DFT results

A surface Ir atom (bonded to 9 Ir, and to W of the adsorbate; 0.1 Å above the adsorbate-free surface's top heavy atom) beside the adsorbed product of the step WCl5 → WCl4* + Cl* on clean Ir(111) (0.98 nm⁻² coverage) was studied in RPBE ΔSCF on r²SCAN+rVV10 geometries (remark: its lab check passed, but had no case like this; the product may have lower forms), where its Ir 4f7/2 core-level binding energy (CLBE, Fermi-level reference, aligned to one measured peak) equals 60.79 eV and its Ir 4f7/2 chemical shift referenced to the substrate's own Ir 4f7/2 line equals -0.02 eV.